Calculated properties

Task: estimate the r²SCAN+rVV10 result for Pd$_{4}$Se(001)/HfB$_{2}$(11$\bar{2}$0).
Answer: interface separation energy 4.62 J/m2, minimum distance across the interface d$_{min}$ 2.12 Å and contact potential difference V$_{CPD}$ 0.288 eV

Q: What does r²SCAN+rVV10 give for WSi$_{2}$(110)/Hf$_{5}$Si$_{3}$(0001)?
A: The interface separation energy is 3.50 J/m2, the minimum distance across the interface d$_{min}$ is 2.32 Å and the contact potential difference V$_{CPD}$ is 1.18 eV.

Q: What does r²SCAN with hybrid band edges give for GaN with an a-Hf$_{0.7}$Al$_{0.3}$O$_{1.85}$ overlayer (remark: a learned potential made the glass)?
A: The valence band offset (barrier for holes) is 0.964 eV.

Q: What does r²SCAN+rVV10 give for AlP(110)/PbPo(110)?
A: The interface separation energy is 0.580 J/m2, the minimum distance across the interface d$_{min}$ is 2.78 Å and the potential step due to the interface dipole is 0.826 eV.